{"compound": "amorphous Ga-Zn-O with Ga:Zn = 2:1", "system": "Ga atom (bonded to 4 O; 2.92 Å from the defect) at interstitial H (charge -1; as a hydroxyl; nearest metals Ga at 2.4 Å, Ga at 2.6 Å, Ga at 2.8 Å, Ga at 2.9 Å and Ga at 3.1 Å)", "method": "HSE06 on r2SCAN geometries", "remark": "such values missed their lab check; a learned potential made the glass; metals trap two of the electrons; the sign means little, as η is near 1", "NQCC C_Q for Ga-71 [MHz]": 14.7}
{"compound": "rhombohedral lanthanum aluminum oxide", "system": "point defect Fe(Al), overall spin moment 5 μB when the defect charge is 0, 4 μB when it is -1", "method": "DFT-HSE06", "remark": "from an extrapolated curve; such barriers missed their lab check, and real ones can be far lower", "classical electron capture barrier at charge 0 from the configuration coordinate diagram [eV]": 0.16}
{"compound": "disilicon dinitride oxide", "space_group": "Cmc2_1", "system": "C(N)–C(N) complex, charge -1, spin 1/2, about C1 symmetry, nucleus: N with 3 Si at 1.71 to 1.75 Å, 5.53 Å from the atom with the most spin", "method": "r2SCAN on HSE06 geometries", "remark": "in a test radical the isotropic part was over 25% off the all-electron value", "isotropic part of the nitrogen-14 hyperfine tensor [MHz]": 5.91, "nitrogen-14 anisotropic hyperfine parameter (A∥ − a)/2 [MHz]": 0.75}
{"compound": "fluorine ingress at the (111) face of copper", "system": "weakest-bound atom of a 5.9 atoms/nm² F adlayer (3 per supercell), from its preferred adsorption site to its preferred subsurface site in the top 2.15 Å, others still adsorbed", "method": "rev-vdW-DF2", "remark": "not checked against measurements; a lower route may have been missed; the saddle leads to a state with another adatom moved", "zero-point-exclusive overall barrier height [eV]": 2.30}
{"compound": "bare Re(0001) surface", "system": "ordered monolayer of the phosphonic acid C8H19O3P (R-PO(OH)2 → RPO3H* + ½ H2, R = octyl), packing density 3.81 molecules/nm², 1 per supercell", "method": "r2SCAN+rVV10 on rev-vdW-DF2 geometries", "remark": "not checked against measurements", "average reaction energy per adsorbate (uncoated surface and gas as reference, negative = favourable) [eV]": -3.09, "Φ_bare [eV]": 5.18}
{"compound": "HfZrO4", "space_group": "Pc", "system": "N on O's site next to Y on Zr's site, polar orthorhombic phase, Hf and Zr in alternate (001) planes, charge 0, on the O site with 2 Hf at 2.04 to 2.13 Å and 1 Zr at 2.17 Å", "method": "DFT-r2SCAN", "average Bader charge of 2 O atoms 2.3 Å from the defect center [e]": -1.33, "Bader partial charge q on one oxygen atom lying 2.4 Å from the defect center [e]": -0.94, "Bader partial charge q on one oxygen atom lying 2.5 Å from the defect center [e]": -1.33, "Bader partial charge q on one oxygen atom lying 2.6 Å from the defect center [e]": -1.35, "Bader partial charge q on one hafnium atom lying 2.6 Å from the defect center [e]": 2.58, "Bader partial charge q on one oxygen atom lying 2.7 Å from the defect center [e]": -1.34}
{"compound": "the reaction Ir(C2H4)(Cp)* → Ir(C2H4)* + (Cp)* on Ir(100)", "method": "harmonic transition-state theory on RPBE//rev-vdW-DF2", "remark": "an adsorbate's ring lies on the surface, and has nearly left its metal", "base-10 logarithm of the forward reaction rate constant in s⁻¹ at 200 °C": 7.1, "base-10 logarithm of the forward reaction rate constant in s⁻¹ at 300 °C": 8.1, "base-10 logarithm of the forward reaction rate constant in s⁻¹ at 400 °C": 8.9}
{"compound": "interstitial O near the interface of HfO2 on Si(001)", "system": "0.7 Å into the Si from interface 1, the upper (001) face of Si against HfO2, bonded to 2 Si at charge 0, bonded to 1 Hf + 2 Si at charge -2", "method": "DFT-HSE06", "remark": "one site in one model; shallow levels aren't counted", "stable charge state throughout the Si band gap [e]": 0.00}